First-principles data

Within r2SCAN+rVV10, F2 on clean AlN(10-10) (coverage 1.08 per nm², reacted: split into 2 × F (on Al), 1 F-F bond opened) is found to have a shortest bond length between an F atom of the adsorbate and an Al atom of the surface of 1.67 Å.